First-principles data

According to PBEsol, triclinic MgCdSi2SbP3 (space group P1, no. 1) (remark: doubtful) has a mean electronic relative permittivity of 11.56 and a long-wavelength refractive index (mean over directions) of 3.400.
At the PBEsol level, Sc3In2GaN6 (space group Amm2) (remark: doubtful) shows a mean electronic relative permittivity of 10.09 and a long-wavelength refractive index (mean over directions) of 3.177.
At the PBEsol level, orthorhombic YCuSSe (space group Cmm2, no. 35) (remark: doubtful) shows a mean electronic relative permittivity of 9.462 and a long-wavelength refractive index (mean over directions) of 3.076.
At the PBEsol level, hexagonal Ca3SrTa2O9 (space group P6_3/m, no. 176) shows a mean electronic relative permittivity of 3.658, a long-wavelength refractive index (mean over directions) of 1.913 and a birefringence (extraordinary less ordinary index) of -0.137.
According to r²SCAN, monoclinic RbKAuAs (space group P2_1/m, no. 11) (on the lattice of RbKAgAs) (remark: doubtful) has a mean electronic relative permittivity of 6.550 and a long-wavelength refractive index (mean over directions) of 2.559.
According to r²SCAN, Na4Ag2BrCl5 (space group Cmmm) has a mean electronic relative permittivity of 3.142 and a long-wavelength refractive index (mean over directions) of 1.772.
At the r²SCAN+D3(BJ) level, tetragonal HfGeO4 (space group I-4m2, no. 119) shows a mean electronic relative permittivity of 3.912, a long-wavelength refractive index (mean over directions) of 1.978 and a birefringence (extraordinary less ordinary index) of 0.014.
At the PBEsol level, LiHClBr (space group Cm) shows a mean electronic relative permittivity of 2.736 and a long-wavelength refractive index (mean over directions) of 1.654.
According to PBEsol, orthorhombic MgN6 (space group Fddd, no. 70) (remark: doubtful: a label or description may not fit the structure that was computed) has a mean electronic relative permittivity of 2.254.
According to PBEsol, stannite Ag2ZnSiS4 (remark: doubtful) has a mean electronic relative permittivity of 6.940 and a long-wavelength refractive index (mean over directions) of 2.635.
According to PBEsol, AgBC4PN3 (space group R3m) has a mean electronic relative permittivity of 2.918, a long-wavelength refractive index (mean over directions) of 1.708 and a birefringence (extraordinary less ordinary index) of 0.238.
According to r²SCAN, triclinic Bi2Sb4O8S (space group P-1, no. 2) has a mean electronic relative permittivity of 5.851 and a long-wavelength refractive index (mean over directions) of 2.419.
According to SG4, rhombohedral CsK2InCl6 (space group R3, no. 146) (-1% biaxial strain in the (0001) plane) has a mean electronic relative permittivity of 2.498, a long-wavelength refractive index (mean over directions) of 1.581 and a birefringence (extraordinary less ordinary index) of -0.003.
At the AM05 level, rhombohedral BaCaBiTaO6 (space group R3, no. 146) shows a mean electronic relative permittivity of 5.309, a long-wavelength refractive index (mean over directions) of 2.304 and a birefringence (extraordinary less ordinary index) of -0.070.
According to r²SCAN, BaSnS2 (space group P21/m) (remark: doubtful) has a mean electronic relative permittivity of 7.339 and a long-wavelength refractive index (mean over directions) of 2.709.
According to PBEsol, Li2CaMgBr4Cl2 (space group P1) has a mean electronic relative permittivity of 3.337 and a long-wavelength refractive index (mean over directions) of 1.827.